First-principles data

Within r²SCAN+U, monoclinic Ti₅Ni₃Li₄O₁₆ (P2₁) is found to have a formation energy of -2.55 eV/atom.

Within r²SCAN, rhombohedral Cr₃N₂ (R3̄c) is found to have a volume of 9.8 Å³/atom.

Within DD-RSH-CAM with spin-orbit coupling, tetragonal SnBeAg₂S₄ (I4̄) is found to have a calculated excess of the least direct gap over the band gap by DD-RSH-CAM of 0.00 eV.

Ag2In2TeS3 (C2) was studied in r²SCAN, where its calculated least direct gap equals 0.74 eV.